formula & system & functional & remark & result \\
\hline
unsupported 6-cation-layer (100) slab cleaved from ferroelectric o-HfO₂ (Pca21) & polar axis c, with 1 × (O replaced by 2 Cl) on each face per 25 Å² cell & r2SCAN on r2SCAN+rVV10 geometries & not checked against measurements & specific surface energy (mean of both faces, relative to the crystal and free HCl and H2O at 0 K) 1.19 J m⁻²; total energy referenced to the monoclinic (P21/c) bulk crystal and isolated HCl and H₂O at T = 0 K 374.9 meV per cation; total energy of the corresponding bulk phase relative to the bulk m-phase (P21/c) 61.7 meV per cation; E(products) − E(reactants) per O replaced by 2 Cl when the clean slab reacts with HCl and liberates H₂O -0.804 eV; magnitude of the vacuum-level step across the film 0.00 eV \\
M-phase (P21/c) Hf₀.₅Zr₀.₅O₂ (111) film with 5 layers of metal ions and vacuum on both sides & Hf and Zr in alternate planes, bare & one-shot HSE06 on r2SCAN+rVV10 orbitals and geometries & not checked against measurements & specific surface energy (mean of both faces) 1.29 J m⁻²; relative energy ΔE referenced to monoclinic P21/c bulk 395.6 meV per cation \\
a free-standing (001) film of 2 cation layers cut from monoclinic (P21/c) ZrO2 & with 2 H2O taken up on each face per 27 Å² cell & r2SCAN on r2SCAN+rVV10 geometries & the same calculation in r2SCAN+rVV10 missed its lab check & specific surface energy (mean of both faces, relative to the crystal and free H2O at 0 K) -0.09 J m⁻²; adsorption energy per H₂O relative to the bare film (negative if favorable) -1.592 eV \\